First-principles data

With DFT (r2SCAN), we obtain for O on P's site next to Si on In's site in zinc-blende InP (F-43m) (charge +2) a mean QTAIM charge q(P) of 2 atoms 2.7 Å from the centre of the defect of -1.04 e, a Bader charge of one P atom 2.8 Å from the defect center of -1.00 e, a Bader charge of one In atom 2.9 Å from the defect center of 1.01 e, a mean QTAIM charge q(In) of 2 atoms 3.9 Å from the centre of the defect of 0.81 e, a mean QTAIM charge q(In) of 2 atoms 4.0 Å from the centre of the defect of 0.82 e and a mean QTAIM charge q(P) of 2 atoms 4.2 Å from the centre of the defect of -0.81 e.

Calculations on a phosphorus interstitial defect (P(i)) in ZrN (#225) (most stable, P replaces an N atom and kicks it out, 1 N around P, host N displaced off lattice sites) with DFT (r2SCAN) yield a P Bader charge of -0.80 e and a V_Bader(P) of 15.5 Å3.

Calculations on amorphous Cu50Ta50 with one added P atom (atom relaxed after insertion at the largest voids, unweighted mean over sites) with DFT (r2SCAN) (remark: a learned potential made the glass) yield a net atomic charge of P from Bader analysis, saddle point of the easiest hop of -1.09 e, an atomic volume of P from Bader analysis, saddle point of the easiest hop of 16.0 Å3, an atomic magnetic moment of P at the saddle of the minimum-barrier hop of 0 μ_B and a nearest-neighbour distance of P at the saddle point of the lowest-barrier hop of 2.18 Å.

Calculations on Cd on Ga's site next to S on P's site in zinc-blende GaP (F-43m) (charge 0, atom: P with 3 Ga at 2.32 to 2.33 Å and 1 Cd at 2.48 Å, 2.5 Å from the defect) with DFT (r2SCAN) yield a net Bader charge on P in the ground state of -0.80 e and a defect-induced change in the Bader charge on phosphorus of 0.00 e.

With DFT (r2SCAN), we obtain for P substituted at the Ti position in non-crystalline Ti47N33O20 (averaged over sites) (remark: a learned potential made the glass) a q_Bader(P) of 0.58 e, an atomic volume of P from Bader analysis of 14.0 Å3, a m_P of 0 μ_B and a shortest interatomic distance from P of 1.72 Å.

With DFT (r2SCAN), we obtain for a carbon–phosphorus defect pair (C(S)–P(S)) in 2H-MoS2 (2H polytype, at the measured lattice, charge -1, atom: P with 1 C at 2.10 Å and 3 Mo at 2.43 Å, part of the defect) a net Bader charge on P in the ground state of -0.18 e.

Calculations on P on N's site next to interstitial Be in wurtzite GaN (P63mc) (charge +2, atom: P with 4 Ga at 2.20 to 2.23 Å, part of the defect) with DFT (r2SCAN) yield a net Bader charge on P in the ground state of -1.05 e.

Calculations on a phosphorus interstitial defect (P(i)) in Al (#225) (ground-state configuration, P in 6-fold Al coordination, matrix Al forced out of lattice positions) with DFT (r2SCAN) yield a P Bader charge of -2.75 e and a V_Bader(P) of 25.5 Å3.

With DFT (r2SCAN), we obtain for P on Se's site next to Re on W's site in 2H-WSe2 (P63/mmc) (2H polytype, at the measured lattice, charge 0, atom: P with 1 Re at 2.42 Å and 2 W at 2.43 Å, part of the defect) a net Bader charge on P in the ground state of -0.45 e.

With DFT (r2SCAN), we obtain for phosphorus trapped by the silicon vacancy in MoSi2 (#139) (phosphorus with 5 Mo and 9 Si in its coordination shell) a P Bader charge of -0.74 e and a V_Bader(P) of 14.6 Å3.